Compound, Symmetry, Case, Functional, Density of states within about 0.2 eV of the Fermi level [states/eV per atom]
Ta2V3Mn, R-3m, on the lattice of Zr2V3Mn, r2SCAN+rVV10, 0.439